Calculations on Cs2Gd6N2Te7 in C2/m with r2SCAN+rVV10 yield a size of the N NMR quadrupolar coupling C<sub>Q</sub> of 0.797 MHz and a highest pure quadrupole resonance frequency of nitrogen of 0.791 MHz.

With DFT-r2SCAN, we obtain for tetragonal La<sub>2</sub>MnPt<sub>4</sub>Sb<sub>3</sub> (lanthanum manganese platinum antimonide) in P-4m2 a size of the Mn NMR quadrupolar coupling C<sub>Q</sub> of 11.4 MHz and a highest pure quadrupole resonance frequency of manganese of 3.42 MHz.

With DFT-r2SCAN, we obtain for monoclinic Ti-Pd-Al compound TiPd<sub>8</sub>Al<sub>2</sub> in C2/m a size of the Al NMR quadrupolar coupling C<sub>Q</sub> of 3.88 MHz and a highest pure quadrupole resonance frequency of aluminum of 1.07 MHz.

Calculations on rhombohedral Cs<sub>3</sub>Rb<sub>2</sub>CuSb<sub>2</sub> (cesium rubidium copper antimonide) in R-3m with r2SCAN+rVV10 yield a size of the Cu NMR quadrupolar coupling C<sub>Q</sub> of 41.5 MHz, a highest pure quadrupole resonance frequency of copper of 20.8 MHz, a zz component of the Sb electric-field-gradient tensor in its principal axis system of -0.61 ×10²¹ V/m², an antimony electric field gradient (EFG) asymmetry parameter of 0.00, a size of the Sb NMR quadrupolar coupling C<sub>Q</sub> of 8.05 MHz and a highest pure quadrupole resonance frequency of antimony of 2.41 MHz.

Calculations on trigonal MnZrI<sub>6</sub> (manganese zirconium iodide) in P-31c with r2SCAN+U+rVV10 yield a size of the Zr NMR quadrupolar coupling C<sub>Q</sub> of 1.51 MHz, a highest pure quadrupole resonance frequency of zirconium of 0.452 MHz, a zz component of the I electric-field-gradient tensor in its principal axis system of -20.1 ×10²¹ V/m², an iodine electric field gradient (EFG) asymmetry parameter of 0.49, a size of the I NMR quadrupolar coupling C<sub>Q</sub> of 334 MHz and a highest pure quadrupole resonance frequency of iodine of 96.1 MHz.

With DFT-r2SCAN, we obtain for RbSrF3 in P4/mbm a size of the Sr NMR quadrupolar coupling C<sub>Q</sub> of 1.38 MHz and a highest pure quadrupole resonance frequency of strontium of 0.230 MHz.

With DFT-r2SCAN, we obtain for tetragonal BCo<sub>2</sub>LaP in I4mm a size of the Co NMR quadrupolar coupling C<sub>Q</sub> of 29.7 MHz, a highest pure quadrupole resonance frequency of cobalt of 6.12 MHz, a zz component of the B electric-field-gradient tensor in its principal axis system of 1.37 ×10²¹ V/m², a boron electric field gradient (EFG) asymmetry parameter of 0.00, a size of the B NMR quadrupolar coupling C<sub>Q</sub> of 1.34 MHz and a highest pure quadrupole resonance frequency of boron of 0.670 MHz.

With DFT-r2SCAN, we obtain for tetragonal K<sub>2</sub>O<sub>12</sub>P<sub>4</sub>Sr in I-4 a size of the Sr NMR quadrupolar coupling C<sub>Q</sub> of 2.03 MHz, a highest pure quadrupole resonance frequency of strontium of 0.338 MHz, a zz component of the P electric-field-gradient tensor in its principal axis system of -8.19 ×10²¹ V/m² and a phosphorus electric field gradient (EFG) asymmetry parameter of 0.60.

Calculations on the potassium bismuth uranium sulfide K3Bi3US8 in R-3m, rhombohedral with r2SCAN+rVV10 yield a size of the Bi NMR quadrupolar coupling C<sub>Q</sub> of 63.5 MHz and a highest pure quadrupole resonance frequency of bismuth of 9.79 MHz.

Calculations on monoclinic AsCu<sub>2</sub>O<sub>7</sub>V in Cm with r2SCAN+U yield a size of the V NMR quadrupolar coupling C<sub>Q</sub> of 5.37 MHz, a highest pure quadrupole resonance frequency of vanadium of 1.15 MHz, a zz component of the As electric-field-gradient tensor in its principal axis system of 11.2 ×10²¹ V/m², an arsenic electric field gradient (EFG) asymmetry parameter of 0.20, a size of the As NMR quadrupolar coupling C<sub>Q</sub> of 84.1 MHz and a highest pure quadrupole resonance frequency of arsenic of 42.4 MHz.

Calculations on hexagonal KO<sub>9</sub>Si<sub>3</sub>Ta in P-6c2 with DFT-r2SCAN yield a size of the Ta NMR quadrupolar coupling C<sub>Q</sub> of 402 MHz, a highest pure quadrupole resonance frequency of tantalum of 86.2 MHz, a zz component of the Si electric-field-gradient tensor in its principal axis system of 2.06 ×10²¹ V/m² and a silicon electric field gradient (EFG) asymmetry parameter of 0.22.

Calculations on monoclinic F<sub>5</sub>H<sub>8</sub>N<sub>2</sub>NbO in C2/c with r2SCAN+rVV10 yield a size of the O NMR quadrupolar coupling C<sub>Q</sub> of 2.21 MHz and a highest pure quadrupole resonance frequency of oxygen of 0.645 MHz.